## gas-phase reaction MoO2Br2 + Si(NH2)4 → MoO(NHSi(NH2)3)(OH)Br2, second reactant: a molecular model of an amino group; surface modeled: silicon nitride
transition-state theory with Eckart tunneling on r2SCAN-D4//ωB97X-D3(BJ) (ωB97X-V for some structures) results
remark: not checked against measurements; another of the model's groups binds in the highest saddle, which may lie too low
log10 of the rate constant in cm³ molecule⁻¹ s⁻¹ (100 °C, high-pressure limit): -22.1
log10 of the rate constant in cm³ molecule⁻¹ s⁻¹ (200 °C, high-pressure limit): -20.8
log10 of the rate constant in cm³ molecule⁻¹ s⁻¹ (300 °C, high-pressure limit): -19.9
log10 of the rate constant in cm³ molecule⁻¹ s⁻¹ (400 °C, high-pressure limit): -19.3

## bulk LaF₃ crystal in P-3c1, etch reaction LaF3(s) + NH3(g) → LaF3(NH3)(g)
HSE06-D3(BJ)//r2SCAN+rVV10 results
remark: only r2SCAN+rVV10 has a lab check's verdict
overall reaction energy per atom removed: 3.46 eV